Computed values

[r²SCAN] Mn4GaAl3 (Pmmm): stiffness coefficient c11 = 122 GPa, stiffness coefficient c12 = 71.6 GPa, stiffness coefficient c13 = 69.1 GPa, stiffness coefficient c22 = 193 GPa, stiffness coefficient c23 = 52.8 GPa, stiffness coefficient c33 = 194 GPa